First-principles data

Formula & Space group & Case & Method & Remark & Result \\
\hline
2H-MoTe$_{2}$ & #194 & Ta interstitial & HSE06 & a lower state may be missing; not converged with the cell's size; this method missed its lab check on levels & no-phonon line energy for hole trapping by the defect in charge state -1 0.69 eV; reorganisation energy λ for hole capture by a centre of charge -1 0.06 eV; PL peak position for radiative hole capture by the -1 charge state 0.64 eV; FWHM at 300 K of the luminescence from hole capture by a centre of charge -1 0.13 eV \\
zinc-blende GaP & F-43m & Rh on Ga's site & r2SCAN with HSE06 band edges & - & no-phonon line energy for hole trapping by the defect in charge state -1 1.28 eV; reorganisation energy λ for hole capture by a centre of charge -1 0.16 eV; average phonon energy ⟨ħω⟩ for hole trapping at a defect of charge -1 30 meV; lower-bound Huang-Rhys factor for capture of a hole by the defect with charge -1 5.4; classical NMP hole-capture barrier (initial charge state -1) 1.95 eV; FWHM at 300 K of the luminescence from hole capture by a centre of charge -1 0.23 eV \\
alpha-quartz GeO$_{2}$ & #152 & Au interstitial & DD-RSH-CAM & a lower state may be missing; this method missed its lab check on levels & zero-phonon line for electron capture in charge state +2 5.57 eV; Franck–Condon relaxation energy on electron trapping by the +2 charge state 1.19 eV; mean phonon energy E$_{ph}$ for capture of an electron by the +2 charge state 63 meV; lower bound on the HR factor for electron capture at charge +2 18.9; classical barrier for nonradiative electron capture in the +2 charge state 4.01 eV; vertical emission energy for radiative electron capture by the +2 state 4.37 eV \\
cubic Sc2O3 & Ia-3 & interstitial Pt & r2SCAN with HSE06 band edges & a lower state may be missing & zero-phonon line for electron capture in charge state +2 2.91 eV \\
alpha-As$_{2}$Te$_{3}$ & #12 & Ti on the As site, at the 4i position with 6 Te nearest neighbours at 2.87 Å on average & HSE06 & this method missed its lab check on levels & zero-phonon line for electron capture in charge state +1 0.42 eV; Franck–Condon relaxation energy on electron trapping by the +1 charge state 0.18 eV; mean phonon energy E$_{ph}$ for capture of an electron by the +1 charge state 16 meV; lower bound on the HR factor for electron capture at charge +1 10.9; classical barrier for nonradiative electron capture in the +1 charge state 0.08 eV; vertical emission energy for radiative electron capture by the +1 state 0.24 eV \\
cubic ordered In$_{0.25}$Al$_{0.75}$P & #215 & Ge on the Al site, ordered alloy & HSE06 & this method missed its lab check on levels & no-phonon line energy for hole trapping by the defect in charge state 0 2.10 eV; reorganisation energy λ for hole capture by a centre of charge 0 0.23 eV; average phonon energy ⟨ħω⟩ for hole trapping at a defect of charge 0 40 meV; lower-bound Huang-Rhys factor for capture of a hole by the defect with charge 0 5.7; classical NMP hole-capture barrier (initial charge state 0) 3.84 eV; PL peak position for radiative hole capture by the 0 charge state 1.87 eV \\
zircon-type HfSiO$_{4}$ & - & Ti interstitial & DD-RSH-CAM & a lower state may be missing; this method missed its lab check on levels & no-phonon line energy for hole trapping by the defect in charge state +2 4.48 eV; reorganisation energy λ for hole capture by a centre of charge +2 1.17 eV; average phonon energy ⟨ħω⟩ for hole trapping at a defect of charge +2 81 meV; lower-bound Huang-Rhys factor for capture of a hole by the defect with charge +2 14.6; classical NMP hole-capture barrier (initial charge state +2) 2.32 eV; PL peak position for radiative hole capture by the +2 charge state 3.30 eV \\
ceria (CeO$_{2}$) & - & B interstitial & HSE06 & a lower state may be missing; this method missed its lab check on levels & no-phonon line energy for hole trapping by the defect in charge state +2 2.65 eV; reorganisation energy λ for hole capture by a centre of charge +2 0.76 eV; average phonon energy ⟨ħω⟩ for hole trapping at a defect of charge +2 70 meV; classical NMP hole-capture barrier (initial charge state +2) 1.17 eV; PL peak position for radiative hole capture by the +2 charge state 1.89 eV; FWHM at 300 K of the luminescence from hole capture by a centre of charge +2 0.58 eV \\
HfZrO4 & P21 & interstitial Ar, an ordered alloy & r2SCAN with HSE06 band edges & the carriers may be the host's own; a lower state may be missing; the guest may have taken a host atom's site & zero-phonon line for electron capture in charge state +2 3.61 eV \\
MgAl2O4 spinel & Fd-3m & vanadium (V, which isn't a vacancy) on Mg's site & HSE06 & this method missed its lab check on levels & zero-phonon line for electron capture in charge state +2 5.05 eV; Franck–Condon relaxation energy on electron trapping by the +2 charge state 1.49 eV; mean phonon energy E$_{ph}$ for capture of an electron by the +2 charge state 94 meV; lower bound on the HR factor for electron capture at charge +2 15.8; classical barrier for nonradiative electron capture in the +2 charge state 2.13 eV; vertical emission energy for radiative electron capture by the +2 state 3.56 eV \\
cubic ordered ZnSe$_{0.25}$S$_{0.75}$ & #215 & C interstitial, ordered alloy & DD-RSH-CAM & a lower state may be missing; this method missed its lab check on levels & zero-phonon line for electron capture in charge state +1 2.16 eV; Franck–Condon relaxation energy on electron trapping by the +1 charge state 0.63 eV; mean phonon energy E$_{ph}$ for capture of an electron by the +1 charge state 60 meV; lower bound on the HR factor for electron capture at charge +1 10.5; classical barrier for nonradiative electron capture in the +1 charge state 0.92 eV; vertical emission energy for radiative electron capture by the +1 state 1.53 eV \\
luzonite Ga3AlAs4 & P-43m & Sb on Ga's site, an ordered alloy & r2SCAN with HSE06 band edges & - & zero-phonon line for electron capture in charge state +2 0.97 eV; Franck–Condon relaxation energy on electron trapping by the +2 charge state 0.17 eV; mean phonon energy E$_{ph}$ for capture of an electron by the +2 charge state 26 meV; lower bound on the HR factor for electron capture at charge +2 6.5; classical barrier for nonradiative electron capture in the +2 charge state 0.93 eV; 300 K emission peak width (FWHM) for capture of a CBM electron by the +2 charge state 0.23 eV \\
cubic ordered In$_{0.25}$Al$_{0.75}$As & #215 & K on the Al site, ordered alloy & DD-RSH-CAM & - & zero-phonon line for electron capture in charge state -1 1.12 eV; Franck–Condon relaxation energy on electron trapping by the -1 charge state 0.21 eV; mean phonon energy E$_{ph}$ for capture of an electron by the -1 charge state 32 meV; lower bound on the HR factor for electron capture at charge -1 6.7; classical barrier for nonradiative electron capture in the -1 charge state 0.97 eV; vertical emission energy for radiative electron capture by the -1 state 0.91 eV \\
Ga7AlAs8 & F-43m & K on Al's site, an ordered alloy & HSE06 & not converged with the cell's size; a charge may not be stable & zero-phonon line for electron capture in charge state 0 0.77 eV; Franck–Condon relaxation energy on electron trapping by the 0 charge state 0.10 eV; mean phonon energy E$_{ph}$ for capture of an electron by the 0 charge state 22 meV; classical barrier for nonradiative electron capture in the 0 charge state 1.07 eV; vertical emission energy for radiative electron capture by the 0 state 0.67 eV; 300 K emission peak width (FWHM) for capture of a CBM electron by the 0 charge state 0.18 eV \\
zincblende CdTe & - & Mo interstitial & DD-RSH-CAM & a lower state may be missing; this method missed its lab check on levels & zero-phonon line for electron capture in charge state +2 1.23 eV; Franck–Condon relaxation energy on electron trapping by the +2 charge state 0.65 eV; vertical emission energy for radiative electron capture by the +2 state 0.58 eV; 300 K emission peak width (FWHM) for capture of a CBM electron by the +2 charge state 0.44 eV \\
GaAlSb2 & P-4m2 & Pt on Ga's site, an ordered alloy & DD-RSH-CAM & a lower state may be missing & zero-phonon line for electron capture in charge state 0 0.67 eV; Franck–Condon relaxation energy on electron trapping by the 0 charge state 0.12 eV; mean phonon energy E$_{ph}$ for capture of an electron by the 0 charge state 20 meV; lower bound on the HR factor for electron capture at charge 0 5.9; classical barrier for nonradiative electron capture in the 0 charge state 0.67 eV; vertical emission energy for radiative electron capture by the 0 state 0.56 eV \\